Calculated properties

Fe2TiB4 (114) surface (Immm) by r²SCAN -> work function 4.43 eV
BeNb3C (130) surface (Cmcm) by r²SCAN -> work function 4.38 eV
Pb3BaLi2 (11-21) surface (P6/mmm) by GGA-PBEsol -> work function 3.54 eV
CuNbGe (111) surface (P4/nmm) by r²SCAN -> work function 4.72 eV
Sc3CO2 (Immm), (010) surface by r²SCAN -> work function 1.65 eV
MoHfGe (210) surface (Pnma) by r2SCAN+rVV10 -> work function 4.47 eV
In2AuCa (010) surface (Cmcm) by r²SCAN -> work function 3.22 eV
Al3RhTb2 (10-10) surface (P6_3/mmc) by r²SCAN -> work function 3.14 eV